First-principles data

Janus SnSSe was studied in PET-MAD-S 1.6+D3(BJ) (machine-learned potential), where its atomic volume equals 24.4 Å³/atom.
A 2D form of HfS2 was studied in PBE, where its VBM depth below vacuum equals 6.42 eV.
Within PBE, CuAlTe2 (I-42d) is found to have an atomic volume of 28.0 Å³/atom.
tetragonal Pb2SrZr3O9 (P4/mmm, tetragonal) was studied in LAK (remark: doubtful), where its direction-averaged hole mass mh (harmonic mean) equals 1.614 m_e.